When Y2AuP2O [C2/m] is calculated with DFT (r2SCAN), the density of electronic states g(E) within roughly 0.4 eV on either side of the Fermi level is 0.084 states/eV per atom.